Computed values

MgGeO<sub>3</sub> ilmenite; r²SCAN; lowest q = 0 optical phonon frequency ν<sub>opt</sub> (minus sign if imaginary) 204.3 cm⁻¹; average high-frequency dielectric constant 3.379; long-wavelength index of refraction (isotropic average) 1.838; optical birefringence (extraordinary minus ordinary) -0.081 [experimental value: MgGeO3 (phase not stated): refractive index 1.741 (at 589 nm, least principal value)]
Mo<sub>2</sub>S<sub>3</sub>Se [P3m1, #156]; PBE+D3(BJ); lowest q = 0 optical phonon frequency ν<sub>opt</sub> (minus sign if imaginary) 34.78 cm⁻¹